LuYCr2O8 in F222; HSE06; calculated direct gap Eg^dir: 2.31 eV
Rb4CuF7 in C2/m, monoclinic; HSE06; calculated direct gap Eg^dir: 2.29 eV
CsUVBr6 in P312, trigonal; HSE06; calculated direct gap Eg^dir: 3.06 eV
BaSb2B2O7 in R32, rhombohedral; HSE06; calculated direct gap Eg^dir: 4.14 eV; calculated band gap with SOC: 3.58 eV; calculated Eg^dir (with SOC): 4.02 eV
CoRuIr2O8 in Cmmm, orthorhombic; HSE06; calculated direct gap Eg^dir: 0.54 eV
Cr2Si2O7 in C2/m; HSE06; calculated direct gap Eg^dir: 4.72 eV
Ce2(CN2)NBr in Cmmm, orthorhombic; HSE06; calculated direct gap Eg^dir: 1.99 eV
C2H7BaO8P in P2_1/c, monoclinic; r2SCAN+rVV10; calculated direct gap Eg^dir: 5.66 eV
Li2MgNpSe4 in P2/m, monoclinic; HSE06; calculated direct gap Eg^dir: 1.98 eV
RbAgPtF6 in P312; HSE06; calculated direct gap Eg^dir: 4.35 eV; calculated band gap with SOC: 4.29 eV; calculated Eg^dir (with SOC): 4.32 eV
C12H9AuCl3N3 in P-1, triclinic; HSE06; calculated direct gap Eg^dir: 2.37 eV; calculated band gap with SOC: 2.39 eV; calculated Eg^dir (with SOC): 2.42 eV
PS2 in C2, monoclinic; HSE06; calculated direct gap Eg^dir: 3.06 eV; calculated band gap with SOC: 2.75 eV
Na4Ag2AsP in Amm2, orthorhombic; HSE06; calculated direct gap Eg^dir: 1.28 eV; calculated band gap with SOC: 1.24 eV
AgCoSe2 in R3m, rhombohedral; HSE06; calculated direct gap Eg^dir: 1.60 eV; calculated band gap with SOC: 0.57 eV; calculated Eg^dir (with SOC): 1.55 eV
TlCdPuTe3 in Cmcm, orthorhombic; r2SCAN+rVV10; calculated direct gap Eg^dir: 0.73 eV; calculated band gap with SOC: 0.35 eV
Y2Ru2O7 in Fd-3m; GW (G0W0 from HSE06); calculated direct gap Eg^dir: 1.91 eV; quasi-particle pole strength at the valence band top: 0.75; QP weight at the CBM: 0.76
Ca3FeAlHf2SiO12 in I-42d; HSE06; calculated direct gap Eg^dir: 4.48 eV; calculated band gap with SOC: 4.47 eV
C4H14N2O11S2U in C2/c, monoclinic; HSE06; calculated direct gap Eg^dir: 4.31 eV; calculated band gap with SOC: 4.06 eV; calculated Eg^dir (with SOC): 4.06 eV
Ca13Y6F43 in R3, rhombohedral; r2SCAN; calculated direct gap Eg^dir: 1.84 eV
Ca2HfH8 in Imm2; HSE06; calculated direct gap Eg^dir: 3.51 eV; calculated band gap with SOC: 3.32 eV; calculated Eg^dir (with SOC): 3.50 eV
SrPd(SO4)2 in R-3, rhombohedral; HSE06; calculated direct gap Eg^dir: 3.55 eV
BaSrPtO3 in C2/m, monoclinic; HSE06; calculated direct gap Eg^dir: 2.16 eV; calculated band gap with SOC: 2.01 eV; calculated Eg^dir (with SOC): 2.01 eV
Mn2PdCl8 in C2/m; HSE06; calculated direct gap Eg^dir: 1.98 eV
LiCu3Br4 in I-42m; r2SCAN; calculated direct gap Eg^dir: 1.52 eV